{"compound": "Zn₂NiIr₂OsTa₂", "space_group": "C222, no. 21", "system": "ordered variant in C222", "method": "DFT (PBEsol)", "volume per atom [Å³/atom]": 14}
{"compound": "BiPb₂LaO₆", "space_group": "R3̄, no. 148", "method": "mBJ", "theoretical VBM–CBM gap [eV]": 2.4}
{"compound": "Tl2CdPbS4", "space_group": "I-42m", "method": "GLLB-SC", "hole conductivity effective mass (directional harmonic mean) [m0]": 0.635}
{"compound": "Sn2GePb5", "space_group": "Imm2", "method": "AM05", "mean density of states in a window of roughly ±0.4 eV centred on EF [states/eV per atom]": 0.250}